We ran RPBE ΔSCF on r²SCAN+rVV10 geometries on a surface Ni atom (bonded to 5 Si, and to I of the adsorbate; level with the adsorbate-free surface's top heavy atom) beside reacted SiH2I2 (split into SiH2 (on Ni and Si), I (on Ni) and I (on Si)) on pristine (010) facet of Pnma NiSi (smallest lattice constant b) (surface coverage 0.89 nm⁻²) (remark: its lab check passed, but had no case like this; the thin slab distorts; the surface is metastable, as it has a lower form; its calibration, in a metal, may not carry over; other products may be lower) and found that its Ni 2p3/2 core-level binding energy (CLBE, Fermi-level reference, aligned to one measured peak) is 852.66 eV.